## Ba₃SrO₄ (barium strontium oxide) [Cmmm]
r²SCAN results
remark: without LO-TO splitting
highest phonon wavenumber at q = 0 (without LO–TO splitting): 417 cm-1

## Na3La2AcTe6 [C2/m]
r²SCAN results
average nearest-neighbor distance around Ac (CN = 6): 3.321 Å
average nearest-neighbor distance around La (CN = 6): 3.249 Å

## Ca2LaNbO6 [C2/m]
r²SCAN results
cell volume per atom: 14.3 Å³ per atom

## CdSb₂ (cadmium antimonide) [Pna2₁]
rev-vdW-DF2 results
me*: 0.11 m_e

## HgInI (mercury indium iodide) [F4̄3m]
MS2 results
calculated Eg (direct): 1.927 eV

## intermetallic AuAgZnIn [F4̄3m]
HSE12 results
cell volume per atom: 17.9 Å³ per atom

## Ag₂In₄Ni₂BiSb₃ [C2]
BEEF-vdW results
remark: doubtful: the cell and its end members may not have kept one structure
enthalpy of mixing ΔH_mix from the F222 end members AgIn₂NiBi₂ and AgIn₂NiSb₂: -6.325 meV atom⁻¹

## BiTeO [I4/mmm]
PBEsol results
elastic tensor component C33: 100.5 GPa
elastic tensor component C44: 3.61 GPa
Poisson's ratio (Hill): 0.404